DFT results

With PBE+D3(BJ), we obtain for a neutral B vacancy in Al2BP3 (I-4m2) (30-atom cell, from the pure elements) (remark: doubtful: it includes the strain energy of another functional's geometry) a formation energy of 2.41 eV. With DFT-LDA, we obtain for a two-dimensional crystal of WSeTe (P3̄m1) (N = 3 layers) (remark: doubtful) an electron affinity of 3.70 eV. Calculations on the (010) surface of GeSi2N4 (P21/m) (4.5 Å film) with HSE06@PBE yield an ionization energy of 6.78 eV. Experiment gives CaTiO3 (perovskite, Pnma) a formation enthalpy of -397 kcal/mol, or -3.44 eV/atom (298 K). Calculations on CaTiO3 (Imma) with DFT-LDA (remark: doubtful: it includes the strain energy of another functional's geometry) yield a formation energy of -3.53 eV/atom. With DFT (PBEsol), we obtain for the (110) facet of ordered PdGe₀.₅Si₀.₅ (P4/mmm) (slab thickness = 6.5 Å) a work function of 4.72 eV. Calculations on Ga₂AlAs₃ (P3m1) with SevenNet-l3i5 (machine-learned potential) yield a volume of 23.8 Å³/atom. Calculations on the point defect Cl_S in ordered PbS₀.₅Se₀.₅ (R3̄m) (1 out of 7) with PET-OMat-S (machine-learned potential) yield a substitution energy of -0.77 eV. Calculations on the point defect Cd_Li in RbLi₂H₃ (P3̄m1) (1 out of 8) with r2SCAN meta-GGA (remark: doubtful) yield a mean distance from the doped site to its 6 nearest neighbours of 2.231 Å and a change in volume per atom of 2.826 %.